Task: estimate the MS-PBEl result for Zn2AgBa(11-20) surface [R-3m] (4.5 Å film) (remark: doubtful: it includes the strain energy of another functional's geometry).
Answer: surface energy 0.62 J/m2

Task: estimate the DFT (PBEsol) result for the (11-20) surface of Ba2Pd6AlSb [R-3m] (10.3 Å film) (remark: doubtful: the cell's symmetry or starting geometry may have kept it from a lower structure).
Answer: density of states within about 0.2 eV of the Fermi level 0.566 states/eV per atom

Q: What does HSE06 hybrid DFT give for Nb2Ta2Ti(100) surface [C2/m] (20.0 Å film)?
A: The calculated band gap is 0.00 eV.

Task: estimate the PET-OMat-S (machine-learned potential) result for In at the Au position in AuPd3Ca2Si4 [P-4m2] (1 in 4).
Answer: substitution energy 0.98 eV